First-principles data

| crystal | symmetry | case | method | result |
|---|---|---|---|---|
| T2-phase NaNbO3 | - | ε_biax = +2% in the (110) plane | CHGNet 0.3.0 (machine-learned potential) | E(ε) − E(0) 11.34 meV atom⁻¹; mean in-plane stress σ∥ (positive = tensile) 7.151 GPa |
| HfZrO4 | Pmmn | +1% uniaxial strain along [100] | GGA-PBE | E(ε) − E(0) 0.673 meV atom⁻¹; longitudinal stress in uniaxial tension (+) or compression (−) 2.064 GPa |
| BaSrZr2O6 | P4/mmm | +1.5% biaxial strain in the (001) plane, other dimensions held | GGA-PBEsol | E(ε) − E(0) 7.695 meV atom⁻¹; mean in-plane stress σ∥ (positive = tensile) 5.647 GPa |
| rhombohedral Co3NiSi4 | R3 | ε_biax = +3% in the (0001) plane | GFN1-xTB (tight binding) | E(ε) − E(0) 14.48 meV atom⁻¹; mean in-plane stress σ∥ (positive = tensile) 6.159 GPa |
| orthorhombic Hf3N4Ti | Pmm2 | -2.25% [001] uniaxial strain, lateral dimensions fixed | GGA-PBE | E(ε) − E(0) 9.655 meV atom⁻¹; longitudinal stress in uniaxial tension (+) or compression (−) -12.28 GPa |
| SiO2 | P6222 | +2.4% biaxial strain in the (0001) plane | GGA-PBE | E(ε) − E(0) 7.054 meV atom⁻¹; mean in-plane stress σ∥ (positive = tensile) 3.477 GPa |
| ZrI4 | P-43m | +1% biaxial strain in the (001) plane | CHGNet 0.3.0+D3(BJ) (machine-learned potential) | E(ε) − E(0) 0.335 meV atom⁻¹; mean in-plane stress σ∥ (positive = tensile) 0.124 GPa |
| rhombohedral HgMgS2 | R3m | ε_biax = +3% in the (0001) plane | DFT-LDA | E(ε) − E(0) 13.20 meV atom⁻¹; mean in-plane stress σ∥ (positive = tensile) 3.120 GPa |
| monoclinic Ge4S3Se5 | C2 | ε_biax = +1% in the (001) plane | DFT-LDA | E(ε) − E(0) 0.905 meV atom⁻¹; mean in-plane stress σ∥ (positive = tensile) 0.640 GPa |
| hexagonal MoS8W3 | P-6m2 | -0.5% axial strain in the [1-100] direction | GFN1-xTB (tight binding) | E(ε) − E(0) 0.242 meV atom⁻¹; longitudinal stress in uniaxial tension (+) or compression (−) -0.923 GPa |
| orthorhombic AlCoCu2 | Immm | ε_biax = +1.5% in the (001) plane | PET-OMat-S (machine-learned potential) | E(ε) − E(0) 5.165 meV atom⁻¹; mean in-plane stress σ∥ (positive = tensile) 4.426 GPa |
| tetragonal Mo2Ta2W | I4mm | ε_biax = -0.75% in the (001) plane | EAM (force field) | E(ε) − E(0) 2.057 meV atom⁻¹; mean in-plane stress σ∥ (positive = tensile) -2.671 GPa |